Computed values

1. Co2Al5 (P6_3/mmc), point defect Ti_Al (next to 6 Al and 6 Co), sublattice concentration 1/20: HSE electronic DOS in a window of about ±0.4 eV centered on the Fermi energy 0.186 states/eV per atom
2. CaPt3Si (I4mm), neutral O interstitial, 25-atom cell, from the pure elements: HSE (remark: doubtful: it includes the strain energy of another functional's geometry) ΔE_f -0.8 eV
3. Rb3Lu2ScPo6 (C2/m): r²SCAN ΔE_f -1.3 eV atom⁻¹
4. HgZn4STe4 (R3m), (11-20) surface, 4.3 Å film: HSE mean distance to the closest neighbouring atom 2.507 Å, slab thickness d between the centres of the outermost atoms 3.010 Å, smallest interatomic separation 2.269 Å